[r2SCAN+rVV10] short-circuited TaN(111)/Hf0.5Zr0.5O2(001)/TaN(111) capacitor with a polar Pca2_1 film and Ta-terminated electrodes, ordered-alloy film 8 cation planes thick, rock-salt TaN strained to match it, abrupt single-domain model, polarization from the cubic fluorite reference, 1/2 fewer O per outermost cation at the top interface, P pointing toward the top interface (remark: not checked against measurements; an electrode reconstructed; an electrode reconstructed in the reference capacitor; includes any change in the interface's reconstruction): formation energy of the O-deficient interface from the stoichiometric one, referenced to O2 at 0 K without correction = 5.51 eV per O removed